Calculated properties

According to ωB97X-D3(BJ), gaseous ZrCl3(NiPr2)⁻ (doublet, anion of: trichloro(diisopropylamido)zirconium) has a largest Cl-Zr-N angle of 126 degrees.